With HSE06, we obtain for Cs₂Ag₂ZrSe₄ (No. 132) a computed energy band gap of 2.71 eV.